First-principles data

At the PBEsol, harmonic level, L12 LuAl3 in Pm-3m (element: Al) shows a single-axis r.m.s. vibration amplitude of aluminum at 298 K calculated with the PBEsol functional of 0.083 Å.